{"compound": "methylated a-SiO2 slab modeling SiOCH, bearing 2.8 Si-CH3 groups and 1.4 OH groups per nm²", "system": "tricarbonyl(trimethylenemethane)ruthenium adsorbed on a full inhibitor layer of 1,3-dimethylimidazol-2-ylidene (bound by IMe + H* → C5H9N2*; 0.7 per nm²), in-plane cell area 1.45 nm²", "method": "transition-state theory on HSE06-D3(BJ)//r2SCAN+rVV10", "remark": "not checked against measurements; one patch of a glass that a learned potential made; the slab may have a lower form; with estimated vibrations", "log10 of the rate constant of molecular desorption in s⁻¹ (150 °C)": 11.9, "log10 of the rate constant of molecular desorption in s⁻¹ (250 °C)": 13.0}